crystal; symmetry; system; theory; remark; result
α-quartz SiO2; #154; (Na_{i} + Sn_{Si}) complex, charge 0, spin 1/2, about C1 symmetry, nucleus: O with 1 Si at 1.59 Å and 1 Sn at 1.99 Å, 1.99 Å from the atom with the most spin; HSE06; -; net p spin on the atom (in its PAW sphere) 0.137 electrons
α-Al2O3; -; (Si_{Al} + Cl_{O}) complex, +1 charge state, S = 1/2, symmetry close to C1; r2SCAN on HSE06 geometries; this charge is never the stable one; "net spin on all the Al atoms 0.04 electrons; net spin on all the Cl atoms 0.10 electrons; net spin on all the O atoms 0.33 electrons; net spin on all the Si atoms 0.52 electrons"
h-BN; #194; (C_{B} + Al_{B}) complex, at the measured lattice, charge 0, spin 1/2, about C1 symmetry, nucleus: N with 1 C at 1.40 Å and 2 B at 1.43 to 1.46 Å, 1.4 Å from the atom with the most spin; HSE06; -; "isotropic ¹⁴N hyperfine coupling a -2.24 MHz; axial ¹⁴N hyperfine coupling b (A∥ = a + 2b) 1.57 MHz; quadrupole coupling eQVzz/h of ¹⁴N 2.06 MHz; field-gradient asymmetry η 0.27; net spin on the atom (in its Voronoi cell) 0.031 electrons; net s spin on the atom (in its PAW sphere) -0.001 electrons"
the reaction Mo(C6H6)* → Mo* + C6H6* on Mo(321); -; -; r2SCAN+rVV10//rev-vdW-DF2; "the same calculation in rev-vdW-DF2 missed its lab check; an adsorbate's ring lies on the surface, and has nearly left its metal"; activation barrier from the adsorbed reactant 0.52 eV
tetragonal CuAl2; #140; Mn_Cu–Mn_Cu defect pair, θ-type cell of 96 sites, r = 2.33 Å (site-to-site 2.40 Å), 4 common host neighbours, ↑↓ moments; r2SCAN; -; "change in the relaxation volume on pairing -1.7 Å³; largest displacement of a host atom 0.04 Å; Bader charge of Mn -1.86 e; shortest Mn-Cu distance 2.44 Å; displacement of Mn off the lattice site 0.04 Å"
O vacancy occupied by a single H atom in amorphous In-Ga-Sn-O (In:Ga:Sn = 1:1:1); -; -; HSE06; "a learned potential made the glass; not checked against measurements; in r2SCAN it would probably ionise first at some sites"; standard deviation over sites of the lowest single-hop barrier (charge +1, from H on metal to a hydroxyl) 0.52 eV
amorphous InGaZnO4 of low density (4.75 g/cm³); -; "In atom (neighbours O at 1.99, 2.15, 2.16 and 2.26 Å; H at 1.84 Å; nearest metal Ga at 3.01 Å; 1.84 Å from the defect) at an O vacancy holding one H (charge 0; as H on metal; the missing O was bonded to 2 In and 1 Zn; nearest metals In at 2.1 Å, Zn at 2.5 Å, In at 2.5 Å, Zn at 2.6 Å and Zn at 3.7 Å)"; r2SCAN; "not checked against measurements; a learned potential made the glass; this method's Ga and In couplings were 30 to 70% too small in two measured radicals; the isotropic part lacks core polarization; this form is never the stable one in HSE06"; "isotropic ¹¹⁵In hyperfine coupling 121 MHz; principal ¹¹⁵In hyperfine value (smallest in size) 115 MHz; principal ¹¹⁵In hyperfine value (middle in size) 116 MHz; principal ¹¹⁵In hyperfine value (largest in size) 133 MHz"
bare (110) face of In0.5Ga0.5As; -; S atom (bonded to 2 H, and to Ga of the surface) of intact adsorbed H2S, coverage 0.69 × 10¹⁴ cm⁻²; r2SCAN on r2SCAN+rVV10 geometries; the alloy is an ordered stand-in; "Bader charge of S (ground state) -0.13 e; Bader charge of S (with the core hole, counting its charge) -0.18 e; adsorbate's gain of Bader electrons with the core hole (which overstates the charge transfer) 0.50"
2H-AlN; -; (Ge_{Al} + B_{Al}) complex, charge 0, spin 1/2, about C1 symmetry, nucleus: N with 1 B at 1.58 Å, 2 Al at 1.93 to 1.95 Å and 1 Ge at 2.08 Å, 2.08 Å from the atom with the most spin; r2SCAN on HSE06 geometries; this charge is never the stable one; "quadrupole coupling eQVzz/h of ¹⁴N -1.19 MHz; net spin on the atom (in its Voronoi cell) 0.215 electrons"
amorphous As2Se3; -; one NH3 molecule; rev-vdW-DF2 on r2SCAN+rVV10 geometries; "not checked against measurements; a learned potential made the glass; in some cells one of the path's saddles is unconfirmed, so the barrier may be too low, or a lower path may be missing, or counted from a lower form of the glass"; barrier to diffusion (highest point of the easiest path through the glass, relative to the lowest site, median over 5 cells) 0.87 eV
single interstitial Ta atom in a-W36Si14N50; -; relaxation started from the biggest holes in the network, averaged over sites; r2SCAN; "this method missed its lab check; a learned potential made the glass; other atoms move most in some hops; the glass settled further at some sites; single hops understate the barrier to diffusion"; "barrier of the easiest single hop 1.86 eV; solution energy at the easiest hop's saddle (against bulk Ta) 0.37 eV"
RuTi; Pm-3m; La migration by the vacancy mechanism, starting from La on Ru's site and a vacancy of Ru, whose lowest pair has La moved to Ti's site; optB86b-vdW on r2SCAN geometries; "the same calculation in r2SCAN missed its lab check; a structure wasn't relaxed in its final electronic state; may not be converged with the cell's size; an upper bound"; activation energy of diffusion at a fixed vacancy concentration 3.12 eV
Ru2Al3; I4/mmm; B trapped at a vacancy of Ru, B next to 4 Ru and 1 Al, one Al atom moved from its own site to a site of Ru, including the vacancy's formation, B taken from B2H6 with release of H2, removed Ru referred to the pure element; r2SCAN; not checked against measurements; "solution energy (without zero-point energy) 2.49 eV; solution energy (with zero-point energy) 2.14 eV"
hexagonal BeO; #186; decohesion between adjacent (0001) planes, wurtzite structure, non-planar stepped cut through a 5.39 by 5.39 Å in-plane cell, included angle 60°; PBEsol on rescaled r2SCAN geometries; "not checked against measurements; may depend on the slab's thickness"; relaxed work of separation (both faces together, for the lowest structure found in r2SCAN) 4.29 J/m²
diamond (C); -; (O_{C} + Al_{C}) complex, -2 charge state, S = 1/2, symmetry close to C1; PBEsol on HSE06 geometries; -; "net spin on all the Al atoms 0.01 electrons; net spin on all the C atoms 0.87 electrons; net spin on all the O atoms 0.12 electrons"
ordered Hf0.5Zr0.5O2; #7; point defect Cr_{Hf}, M_tot = 1 μ_B at q = +1, M_tot = 2 μ_B at q = 0; HSE06; -; "mass-weighted displacement ΔQ between the charge states (+1/0) 3.21 amu^½ Å; largest displacement of an atom between the charge states (+1/0) 0.31 Å"
decomposition of SiH2I2* to SiHI2* + H* over silicon-terminated Mo3Si(110) with preadsorbed chlorine (8.9 atoms/nm²); -; lateral cell area: 1.35 nm²; harmonic transition-state theory on rev-vdW-DF2; "this method missed its lab check on clean surfaces' barriers; the surface itself rearranges; the barrier may be too high, as the path starts above the reactants' lowest state; the layer rearranges into a higher form than its reference, and a lower one may exist"; log10 of the backward rate constant in s⁻¹ (300 °C, per site at unit coverages) -1.8
O vacancy with added H near the amorphous SiO2/amorphous InGaZnO4 interface (model 2); -; d_int = 0.4 Å (in a-SiO2, from interface #1); HSE06; "one site in one model; not checked against measurements"; binding energy (positive if bound) relative to a free H atom (charge -1 before and after) 2.78 eV
wurtzite CdS; #186; point defect Bi_{Cd}, chemical potentials referenced to the elemental phases; r2SCAN+rVV10 with HSE06 band edges; not checked against measurements; "formation energy with Fermi level in mid gap 1.30 eV; most stable charge with Fermi level in mid gap 1 e"
OH⁻-mediated Si-Si bond rupture of Si(OH)3-SiH2PH2 in aqueous solution, a cluster model of n-type (P-doped) Si; -; 3 additional explicit water molecules, 1 M etchant, associative mechanism; ωB97M-V/C-PCM//B3LYP-D4; "this method missed its lab check; the change with temperature is unreliable"; log10 of the Eyring rate per bond in s⁻¹ (80 °C, 1 mol/L of etchant) 5.1
surface-hydroxylated anatase TiO2(001) (4.7 OH_t/nm²); -; N atom (bonded to 3 Si, and to Ti of the surface) of intact adsorbed trisilylamine, coverage 0.78 × 10¹⁴ cm⁻²; r2SCAN ΔSCF on r2SCAN+rVV10 geometries; "its lab check passed, but had no case like this; the real surface's full reconstruction is left out"; core-level N 1s binding energy (from the vacuum level of the adsorbate-free surface, calibrated to one measured line) 403.11 eV
clean Ta(110); -; reaction SiH2Cl2 → SiH2Cl* + Cl* (dissociative adsorption), lateral cell area of 1.23 nm²; rev-vdW-DF2//r2SCAN+rVV10; "not checked against measurements; other bonds change too"; reaction energy (from the separated reactants to the product) -5.63 eV
0.25 ML O(fcc)/Ir(111)-(2×2); -; "surface Ir atom (bonded to 9 Ir, and to Cl of the adsorbate; 1.2 Å below the adsorbate-free surface's top heavy atom; one of 2 alike) beside intact adsorbed MoCl5, coverage 0.98 × 10¹⁴ cm⁻²"; r2SCAN ΔSCF on r2SCAN+rVV10 geometries; "its lab check passed, but had no case like this; may be in another magnetic state; at best metastable, as a reacted form is lower; a bond of the surface opens"; "core-level Ir 4f7/2 binding energy (from the Fermi level, calibrated to one measured line) 60.49 eV; core-level Ir 4f7/2 binding-energy shift (relative to the substrate's own line) -0.32 eV; initial-state part of the Ir 4f7/2 shift (relative to the substrate's own line) -0.36 eV; final-state (screening) part of the Ir 4f7/2 shift (relative to the substrate's own line) 0.04 eV"
Pca2₁ HfO2 with 6.25% La on cation sites and 3.12% H on anion sites; -; fully relaxed, one Hf30La2O62H2 SQS, lowest unconstrained polarization switching pathway found for 32 f.u.; r2SCAN+rVV10; not checked against measurements; switching barrier 40.1 meV per formula unit